Task: estimate the BEEF-vdW result for the La-Pd-Zn-Hg compound La2Pd4Zn3Hg (No. 21).
Answer: energy of formation -0.57 eV per atom

Q: What does MACE-MPA-0 (machine-learned potential) give for the Pt-Ni compound Pt2Ni (No. 139)?
A: The energy of formation is -0.08 eV per atom.

Task: estimate the vdW-DF-cx result for a sheet of Zn2In2S5 (R3m) (1 layer).
Answer: energy of formation -0.61 eV per atom

Q: What does r2SCAN+SOC give for the Y-Ag-Sn compound Y2AgSn (No. 123)?
A: The energy of formation is -0.57 eV per atom.

Q: What does LDA give for the Sr-Pt-Au compound Sr4Pt2Au (No. 166) (remark: doubtful: it includes the strain energy of another functional's geometry)?
A: The energy of formation is -0.66 eV per atom.

Task: estimate the LDA result for Na2MoCl4F2 (No. 12) (remark: doubtful: it includes the strain energy of another functional's geometry).
Answer: energy of formation -2.10 eV per atom

Q: What does HSE06 give for Pb4CdTe3S2 (No. 44)?
A: The energy of formation is -0.44 eV per atom.

Q: What does r2SCAN+SOC give for Sc6Te4S (No. 12)?
A: The energy of formation is -1.26 eV per atom.

Task: estimate the OFR2 result for the Ni-In compound Ni7In3 (No. 12) (remark: doubtful: it includes the strain energy of another functional's geometry).
Answer: energy of formation -0.07 eV per atom

Q: What does LDA give for SiGeBi2Te6 (P31m)?
A: The energy of formation is -0.13 eV per atom.

Task: estimate the PBEsol result for PbAl2ZrO6 (P-3m1).
Answer: energy of formation -2.56 eV per atom

Q: What does LAK give for Sc3Ag3Te2Se4 (No. 12) (remark: doubtful: it includes the strain energy of another functional's geometry)?
A: The energy of formation is -1.09 eV per atom.